Simulation summary

1. Fe3Ni5 (P4/mmm), under 6 GPa pressure: PBEsol electronic density of states near the Fermi level (within about 0.2 eV) 0.791 states/eV per atom, near-E_F spin polarization -38.10 %, largest on-site spin moment 2.465 μ_B
2. ScTiZr6 (P-6m2): HSE06 electronic density of states near the Fermi level (within about 0.2 eV) 0.485 states/eV per atom
3. Y2Pd3ZnSi4 (P-4m2), (001) in-plane biaxial strain of +2%, no out-of-plane cell relaxation: r2SCAN+D3(BJ) electronic density of states near the Fermi level (within about 0.2 eV) 0.283 states/eV per atom, strain energy per atom 11.07 meV per atom, average of the two in-plane principal stresses (tension taken as positive) 5.078 GPa
4. Ti3FeRh2 (P4/mmm): LDA electronic density of states near the Fermi level (within about 0.2 eV) 0.910 states/eV per atom
5. Cs2RbTaOF5 (I4mm): r²SCAN (remark: doubtful: a missing or small moment may come from starting with too little spin, or none) electronic density of states near the Fermi level (within about 0.2 eV) 0.547 states/eV per atom
6. HfSn2S2Te2Se2 (C2/m): LDA electronic density of states near the Fermi level (within about 0.2 eV) 0.275 states/eV per atom
7. V3InN (Cmcm): LDA electronic density of states near the Fermi level (within about 0.2 eV) 0.846 states/eV per atom
8. Y3Si2C2 (I4/mmm): PBEsol electronic density of states near the Fermi level (within about 0.2 eV) 0.584 states/eV per atom, G_Hill 50.43 GPa, polycrystalline Young's modulus (Hill) 130.0 GPa, elastic modulus C11 180.4 GPa, elastic modulus C12 82.28 GPa, elastic modulus C13 47.58 GPa
9. Ti4MoAl3 (P4/mmm), with the lattice vectors of Ti4MoRu3: WC electronic density of states near the Fermi level (within about 0.2 eV) 0.889 states/eV per atom
10. Ge3SSe2Te3 (P3m1): rev-vdW-DF2 electronic density of states near the Fermi level (within about 0.2 eV) 0.699 states/eV per atom
11. ordered HgGeSb1.5P0.5 (C2): r²SCAN electronic density of states near the Fermi level (within about 0.2 eV) 0.022 states/eV per atom
12. UGeSe (I4/mmm), +0.5% uniaxial strain along [001]: HSE06 electronic density of states near the Fermi level (within about 0.2 eV) 0.182 states/eV per atom, near-E_F spin polarization 8.40 %, largest on-site spin moment 1.944 μ_B [experimental value: unstrained UGeSe (UGeTe type, I4/mmm): ordered moment 0.3 μB (for U)]
13. Bi2Te3 (C2/m), under 2 GPa pressure: optPBE-vdW electronic density of states near the Fermi level (within about 0.2 eV) 0.076 states/eV per atom
14. Ca4AgO5 (I4/m): r²SCAN electronic density of states near the Fermi level (within about 0.2 eV) 0.488 states/eV per atom
15. Au2Cu3NiIn2 (Amm2): MS-PBEl electronic density of states near the Fermi level (within about 0.2 eV) 0.366 states/eV per atom
16. Nb2V3Fe (R-3m): PBEsol electronic density of states near the Fermi level (within about 0.2 eV) 0.943 states/eV per atom
17. Ag8Sn (I4/mmm): SOGGA11 (remark: doubtful) electronic density of states near the Fermi level (within about 0.2 eV) 0.251 states/eV per atom
18. TiO (P-62m): GFN1-xTB (tight binding) electronic density of states near the Fermi level (within about 0.2 eV) 0.828 states/eV per atom, G_Hill 64.56 GPa, polycrystalline Young's modulus (Hill) 171.5 GPa, elastic modulus C11 273.6 GPa, elastic modulus C12 148.8 GPa, elastic modulus C13 84.45 GPa
19. Ta2Ni3 (P4/nmm): PBEsol electronic density of states near the Fermi level (within about 0.2 eV) 0.495 states/eV per atom
20. CdPbBiSb (I212121): HSE06 electronic density of states near the Fermi level (within about 0.2 eV) 0.051 states/eV per atom
21. PdNi2In (P4/mmm), +2% biaxial strain in the (001) plane, other dimensions held: PBEsol electronic density of states near the Fermi level (within about 0.2 eV) 1.040 states/eV per atom, mean Fermi velocity ⟨v_F⟩ 2.400 10⁵ m/s, near-E_F spin polarization -45.73 %, largest on-site spin moment 0.288 μ_B, strain energy per atom 11.92 meV per atom, average of the two in-plane principal stresses (tension taken as positive) 6.787 GPa
22. V6Ni3Pt (Amm2), under 4 GPa pressure: r²SCAN electronic density of states near the Fermi level (within about 0.2 eV) 0.907 states/eV per atom
23. Mg2ScMoO6 (C2/m): LDA electronic density of states near the Fermi level (within about 0.2 eV) 0.368 states/eV per atom
24. BaAgAl6 (P4/mmm), with the lattice vectors of BaAgZn6: HSE06 electronic density of states near the Fermi level (within about 0.2 eV) 0.210 states/eV per atom
25. CrCu3Te4 (P-43m): r²SCAN electronic density of states near the Fermi level (within about 0.2 eV) 0.436 states/eV per atom, near-E_F spin polarization 28.06 %, largest on-site spin moment 2.436 μ_B
26. V6NO (R-3), with the lattice vectors of Ti6NO: r²SCAN electronic density of states near the Fermi level (within about 0.2 eV) 1.116 states/eV per atom
27. RuNi3Co2 (P3m1): PBEsol electronic density of states near the Fermi level (within about 0.2 eV) 1.466 states/eV per atom, near-E_F spin polarization -46.54 %, largest on-site spin moment 1.656 μ_B
28. Pb2MgSn2Se5 (R-3m): PBEsol electronic density of states near the Fermi level (within about 0.2 eV) 0.025 states/eV per atom
29. Ti4Mn3Fe (P4/mmm), +3% equibiaxial strain in (100): r²SCAN electronic density of states near the Fermi level (within about 0.2 eV) 1.010 states/eV per atom, average of the two in-plane principal stresses (tension taken as positive) 10.59 GPa
30. NiAuPd3Ga (P-6m2): PBEsol+SOC electronic density of states near the Fermi level (within about 0.2 eV) 0.613 states/eV per atom
31. MoTiSe4 (Cmmm): LDA electronic density of states near the Fermi level (within about 0.2 eV) 0.759 states/eV per atom
32. B2 CoGa (Pm-3m), +1.5% equibiaxial strain in (111): r2SCAN+rVV10 electronic density of states near the Fermi level (within about 0.2 eV) 0.634 states/eV per atom, mean Fermi velocity ⟨v_F⟩ 2.586 10⁵ m/s, strain energy per atom 6.490 meV per atom, average of the two in-plane principal stresses (tension taken as positive) 5.938 GPa